HISS predicts that bismuth incorporated on the zinc sublattice (Bi(Zn)) in wurtzite zinc(II) oxide (M_tot = 0 μ_B at q = +3, M_tot = 1 μ_B at q = +2) (remark: one vibration describes it poorly; such barriers missed their lab check, and real ones can be far lower) has a classical electron-capture energy barrier from the crossing of the configuration-coordinate curves, initial charge +3 of 1.22 eV, a Marcus electron-capture barrier, q = +3 of 0.45 eV, a classical hole trapping barrier from configuration-coordinate potential energy curves, defect charge +2 before capture of 0.17 eV and a Marcus barrier height for hole trapping at the defect with charge +2 of 0.08 eV.